Computed values

Formula & Space group & Functional & Remark & Formation energy [eV/atom] \\
\hline
NaGeAs & R3m & optB88-vdW & - & -0.33 \\
Mg2AuIn & Cmmm & PET-OMat-S (machine-learned potential) & - & -0.31 \\
LiSrAs & P$\bar{6}$m2 & SevenNet-l3i5 (machine-learned potential) & - & -0.97 \\
Nb$_2$SbAu$_9$ & P$\bar{3}$m1 & PBEsol & doubtful: a missing or small moment may come from starting with too little spin, or none & 0.13 \\